{"compound": "amorphous Ga2O3", "system": "O atom (neighbours Ga at 1.75 Å (which has 4 O), Ga at 1.80 Å (4 O); 2.48 Å from the defect) at an O vacancy holding two H (charge 0; as two H on metals; the missing O was bonded to 3 Ga; nearest metals Ga at 1.9 Å, Ga at 2.2 Å, Ga at 2.6 Å, Ga at 2.7 Å and Ga at 2.9 Å)", "method": "DFT (r2SCAN)", "remark": "not checked against measurements; a learned potential made the glass; with the core hole its sign may differ", "initial-state O 1s binding-energy shift (relative to its element's mean in the defect-free film) [eV]": -0.96, "initial-state O 1s binding-energy shift (relative to the same atom without the defect) [eV]": -1.41}